Simulation summary

[r²SCAN ΔSCF] amorphous InGaZnO_x (In/Ga/Zn molar ratio 4/2/3), metal with a share of the trapped electrons at an O vacancy holding one H (charge -1; with two electrons trapped on metals) (remark: not checked against measurements; a learned potential made the glass; most sites may ionize in a larger cell; some sites include a lasting rearrangement of the glass; most sites are probably less stable than at charge +1): Ga 2p XPS BE shift variability between sites where the probed atom is Ga (1 SD, n = 5) = 0.16 eV, In 3d XPS BE shift variability between sites where the probed atom is In (1 SD, n = 27) = 0.28 eV